DFT results

compound, symmetry, case, theory, remark, computed band gap Eg [eV], experiment
Cd2SeTe, P-4m2, +3% axial strain in the [100] direction, r2SCAN meta-GGA, -, 0.87, -
BeMn3Te4, P-4m2, on the lattice of BeZn3Te4, HSE06 hybrid DFT, -, 0.96, -
Ca2BiTaO6, C2/m, -, PBE0@PBE, -, 4.24, -
LaCe2Sn3Bi6, C2/m, +2% axial strain in the [010] direction, HSE06 hybrid DFT, -, 0.00, -
BaSnO3, P4/mmm, cell parameters taken from BaTiO3, HSE06 hybrid DFT, -, 4.05, "unstrained BaSnO3 (perovskite, Pm-3m): band gap = 3.1 eV"
wolframite-type MgWO4, -, (001) in-plane biaxial strain of +1%, QSGW, -, 6.28, "unstrained MgWO4 (wolframite, P2/c): band gap = 4.06 eV (direct, optical absorption)"
Cu4Zn2SiGeS8, C2, "ε = +3% along [010], all other strain components zero", PBEsol+D3(BJ), -, 0.79, -
C8H10Sb2, P21/c, -, PBEsol+D3(BJ), doubtful: the gap is so narrow that the bands may be crossed or inverted, 0.13, -
Ca2CuFeO3Se, P4/nmm, -, optPBE-vdW, -, 0.00, -
NiCo6Ag, P4/mmm, at 3 GPa, PBEsol+DMFT, -, 0.00, -
PbFBr, Cmcm, starting from the Cmcm structure, WC, -, 2.78, -
K2CdGeSe3S, P2, -, TASK, -, 3.00, -
MoRuCo, P21/m, -, HSE06 hybrid DFT, -, 0.00, -
87R-SiC, -, (0001) in-plane biaxial strain of +2.4%, HSE06 hybrid DFT, -, 2.74, "unstrained SiC (4H, P63mc): band gap = 3.26 eV (indirect)"
Nb3Si2, P4/mbm, -, MS1, -, 0.00, -
In3Al2As2Sb3, Cm, -, r2SCAN meta-GGA, -, 0.50, -
rock salt InP, Fm-3m, (001) in-plane biaxial strain of -1%, DFT-LDA, -, 0.00, unstrained InP (F-43m): band gap = 1.35 eV (300 K)
Zn3InAlSe6, R3, -, r²SCANh, -, 2.39, -
Pb3P2Se6, P-3, +2% uniaxial strain along [1-100], MS1, -, 0.96, -
Mg4Ta4FeRu3Ni4, P-43m, -, GGA-PBEsol, -, 0.00, -
C13H12N2O2, P-1, (001) in-plane biaxial strain of +0.8%, rVV10, -, 2.14, -
FePt3Co12, P4/mmm, -, PBEsol+DMFT, -, 0.00, -
Ag2Ni2TeO6, C2/m, -, PBEsol+DMFT, -, 0.63, -
SrO, P63/mmc, (11-20) in-plane biaxial strain of -1%, r2SCAN meta-GGA, -, 3.45, unstrained SrO (Fm-3m): band gap = 6.0 eV
Mg4Sn3, Immm, at 1 GPa, HSE06 hybrid DFT, -, 0.00, -
HgSe, R3m, -, B3LYP, "doubtful: the k-mesh, or the interpolation on it, may be too coarse", 0.37, HgSe (F-43m): band gap = 0.0 eV (zero-gap material)
PdAg, Pmmn, -, MS1, -, 0.00, -
PbCu2O3, Cmmm, -, GGA-PBEsol, -, 0.00, -
Ba2Hf2ZrO8, C2/m, -, PBE0, -, 6.42, -
CuGaSTe, Cc, -, HSE06 hybrid DFT, -, 1.64, -
Sc4CSb2, I4/mmm, -, DFT-LDA, -, 0.00, -
Hg4STe3, P-43m, (001) in-plane biaxial strain of +0.75%, HSE06 hybrid DFT, -, 0.00, -